Simulation summary

Crystal & Symmetry & Functional & Result \\
\hline
Zr$_2$CuN$_3$ & Pnma, no. 62 & r2SCAN & atomic volume 13.2 Å³ per atom \\
Hf2FeRh2Sn2 & P-4m2 & LDA & compression modulus 173 GPa \\
Ga$_3$Fe$_5$O$_{12}$ & Cm, no. 8 & r2SCAN+U & compression modulus 170 GPa \\
K$_4$MnGa$_3$O$_{12}$H$_4$ & P$\bar{4}$, no. 81 & DD-r2SCANH with spin-orbit coupling & calculated band gap 3.63 eV \\